Simulation summary

Nb2Rh2AlSb (I-42d), on the lattice of Nb2Rh2InSb | MS2 | theoretical smallest direct gap: 0.363 eV
C15H10O2 (No. 2) | DD-r2SCANH | theoretical smallest direct gap: 3.508 eV
copper(I) dicyanamide (No. 63), +2% uniaxial strain along [001], other dimensions held | HSE06+D3 | theoretical smallest direct gap: 4.083 eV
BaPb2Te3 (P-3m1), -1% biaxial strain in the (0001) plane | HSE06 hybrid DFT | theoretical smallest direct gap: 1.816 eV | median energy of the optical transitions: 3.570 eV
CuAgCrO4 (No. 82) | r2SCAN meta-GGA | theoretical smallest direct gap: 0.444 eV
HfSn2S5Se (No. 8), at 1 GPa | HSE06 hybrid DFT | theoretical smallest direct gap: 1.870 eV
AlSiO3 (No. 162) | GW (G0W0 from r2SCAN) | theoretical smallest direct gap: 8.471 eV
Na2SeS (No. 186), +1.6% biaxial strain in the (10-10) plane, other dimensions held | DSH | theoretical smallest direct gap: 2.514 eV